{"formula": "NH3 on amorphous SiO2 with 4.1 OH/nm²", "case": "undissociated, 0.69 molecules/nm²", "xc": "RPA+rSE@PBEsol//r²SCAN+rVV10", "remark": "the same calculation in CCSD(T)-corrected RPA+rSE missed its lab check; one small patch, and a learned potential made the glass; the surface is metastable, as it has a lower form", "adsorption energy (negative if bound) [eV]": -0.85}
{"formula": "HfCl4 on an unpassivated Si(100) wafer surface, p(2×2) with buckled dimers", "case": "undissociated, 0.85 molecules/nm²", "xc": "RPBE-D3//r²SCAN+rVV10", "remark": "the same calculation in r2SCAN+rVV10 missed its lab check; at best metastable, as a reacted form is lower in r2SCAN+rVV10", "adsorption energy (negative if bound) [eV]": -1.10}
{"formula": "Si(nPr)Cl3 adsorbed on hydroxylated monoclinic HfO2(-111), with 2.3 terminal OH and 2.3 bridging OH per nm²", "case": "undissociated, 0.76 molecules/nm²", "xc": "r²SCAN+rVV10", "remark": "not checked against measurements; at best metastable, as a reacted form is lower in r2SCAN+rVV10", "adsorption energy (negative if bound) [eV]": -1.42}
{"formula": "Si(nPr)(OMe)3 adsorbed on bare Mo(110)", "case": "undissociated, 0.65 molecules/nm²", "xc": "vdW-DF2", "remark": "the same calculation in r2SCAN+rVV10 missed its lab check; at best metastable, as a reacted form is lower in r2SCAN+rVV10", "adsorption energy (negative if bound) [eV]": -1.03}